Task: estimate the r2SCAN+D3(BJ) result for Bi₂S₂Se (R3m, No. 160).
Answer: density 6.904 g/cm³, mean distance to the nearest neighbour 2.820 Å, lattice constant a 4.054 Å, lattice constant c 28.45 Å and mean distance from the Bi site to its 6 nearest neighbours 2.881 Å

Task: estimate the r²SCAN result for VW₂B₂ (P4/mbm, No. 127).
Answer: density 13.52 g/cm³, mean distance to the nearest neighbour 2.166 Å, lattice constant a 5.875 Å, lattice constant c 3.133 Å and mean distance from the W site to its 6 nearest neighbours 2.346 Å

Q: What does r²SCAN give for MgSb₂C₂ (P-3m1, No. 164)?
A: The density is 5.362 g/cm³, the mean distance to the nearest neighbour is 2.271 Å, the lattice constant a is 3.315 Å, the lattice constant c is 9.495 Å and the mean distance from the Sb site to its 4 nearest neighbours is 2.488 Å.

Task: estimate the r²SCAN result for ZrTi₂ZnIn₂ (I4/mmm, No. 139).
Answer: density 7.123 g/cm³, mean distance to the nearest neighbour 2.909 Å, lattice constant a 4.242 Å, lattice constant c 24.98 Å, mean distance from Zr to its 12 nearest neighbours 2.976 Å and mean distance from Ti to its 12 nearest neighbours 2.986 Å